DFT results

| Crystal | Symmetry | Functional | Formation energy [eV/atom] |
|---|---|---|---|
| SrCa2Ti2O7 | Cmc2_1, #36 | r2SCAN meta-GGA | -3.42 |